First-principles data

At the r2SCAN level, V6CrRu5 [Immm] shows a stiffness matrix element C44 of 105 GPa, a stiffness matrix element C55 of 120 GPa and a stiffness matrix element C66 of 105 GPa.